Simulation summary

With r²SCAN+rVV10, we obtain for the band of the O-H stretch of weakly hydrogen-bonded OH bonded to Si (the higher in wavenumber of 2 such; 2 modes per cell) at the reacting site before the step O-H* + Hf(MeCp)2Me(OMe) → O-Hf(MeCp)2Me* + MeOH on α-cristobalite SiO2(101) with 4.9 single silanols per nm² (1.6 nm² cell) a mean length of the stretching bonds of 0.964 Å, a Cartesian force constant between the bond's two atoms (along the bond) of 48.9 eV/Å² and a hydrogen-bond length from H to O of 2.55 Å.